DFT results

Im-3m Na(110) on C2/m Zn2V2O7(111) was studied in r2SCAN+rVV10, where its shortest interatomic distance across the interface equals 2.20 Å and its dipole potential step across the interface equals -2.74 eV.
Within r2SCAN+rVV10, wurtz-stannite Cu2ZnSiS4 (110) with a cubic NbC (100) overlayer is found to have a shortest interatomic distance across the interface of 1.94 Å and a dipole potential step across the interface of -0.930 eV.